Simulation summary

According to dielectric-dependent hybrid r²SCAN, cubic indium arsenide (F-43m) has an electronic band gap calculated with SOC of 0.31 eV. As measured, it has a band gap of 0.36 eV (sphalerite, at Γ).
At the dielectric-dependent hybrid r²SCAN level, tetragonal copper aluminum disulfide (I-42d) shows an electronic band gap calculated with SOC of 3.46 eV. As measured, CuAlS2 (chalcopyrite) has a band gap of 3.5 eV (approximate).
At the DFT-HSE06 level, tetragonal CdZnTe2 (cadmium zinc telluride) (P-4m2) shows an electronic band gap calculated with SOC of 1.54 eV.
At the DFT-HSE06 level, tetragonal AlGaAs2 (aluminum gallium arsenide) (P-4m2) shows an electronic band gap calculated with SOC of 1.77 eV.
At the dielectric-dependent hybrid r²SCAN level, tetragonal silver aluminum telluride (I-42d) shows an electronic band gap calculated with SOC of 2.31 eV. Measurements on it find a band gap of 2.2 eV (chalcopyrite).
At the dielectric-dependent hybrid r²SCAN level, tetragonal CuBSe2 (I-42d) shows an electronic band gap calculated with SOC of 2.39 eV.
According to DFT-HSE06, cubic copper(I) iodide (F-43m) has an electronic band gap calculated with SOC of 2.55 eV. Experimentally, CuI (γ, F-43m) has a band gap of 3.1 eV (direct).